DFT (r2SCAN) run on IrFe4 (I4/m, No. 87) finished: shear modulus G = 88 GPa, Young modulus = 230 GPa
DFT (PBEsol) run on Sc2BiTe (Pbcm) finished: shear modulus G = 38 GPa, Young modulus = 95 GPa
DFT (r2SCAN) run on Al2AuZr (P4/mmm, No. 123) finished: shear modulus G = 69 GPa, Young modulus = 174 GPa
r2SCAN+rVV10 run on Sn3SrTe4 (P4/mmm, No. 123) finished: shear modulus G = 20 GPa, Young modulus = 51 GPa
DFT (r2SCAN) run on L12 TiIr3 (Pm-3m) finished: shear modulus G = 182 GPa, Young modulus = 459 GPa
r2SCAN+rVV10 run on HgCs2Te (Fm-3m, No. 225) finished: shear modulus G = 7 GPa, Young modulus = 19 GPa
DFT (r2SCAN) run on Au2Pd8Te (C2/m, No. 12) finished: shear modulus G = 33 GPa, Young modulus = 94 GPa
r2SCAN+rVV10 run on Ga2SrTe4 (Cccm, No. 66) finished: shear modulus G = 18 GPa, Young modulus = 44 GPa